| Formula | Symmetry | Functional | Mean bond length between the P site and its 6 nearest neighbours [Å] |
|---|---|---|---|
| monoclinic ordered Ta0.2Nb0.8P | C2/m | GGA-PBEsol | 2.529 |